According to DFT-PBEsol, the (010) facet of zirconium dioxide [No. 29] (5.1 Å thick) has an ionization potential of 7.25 eV.

According to DFT-r2SCAN, the (110) facet of CaC2-type barium peroxide (10.7 Å thick) has an ionization potential of 3.34 eV.

According to DFT-PBE, the (010) facet of ZrSiN2O [No. 9] (5.7 Å thick) has an ionization potential of 6.20 eV.

According to DFT (LDA), a sheet of Bi4Se5Te [No. 12] (1 ML) has an ionization potential of 6.09 eV.

According to DFT-HSE06, the (110) facet of thorite (thorium silicate) (10.1 Å thick) has an ionization potential of 8.08 eV.

According to r2SCAN+D3(BJ), the (11-20) surface of Al2CS [R3m] (6.9 Å film) has an ionization potential of 4.99 eV.

At the DFT-PBEsol level, the (100) surface of TaAs [I41md] (3.5 Å film) shows an ionization potential of 4.98 eV.

At the PBE+D3 level, the (100) facet of Si2CN4 [No. 41] (5.5 Å thick) shows an ionization potential of 6.60 eV.

At the HSE06@PBE level, the (100) facet of sellaite (magnesium fluoride) (11.7 Å thick) shows an ionization potential of 11.36 eV.

At the DFT-r2SCAN level, the (110) facet of rocksalt calcium selenide (8.3 Å thick) shows an ionization potential of 4.66 eV.

According to HSEsol, the (11-20) facet of B2NP [No. 160] (8.7 Å thick) has an ionization potential of 5.33 eV.

At the DFT-PBEsol level, a sheet of Sb3AsP3I3 (remark: doubtful) shows an ionization potential of 5.19 eV.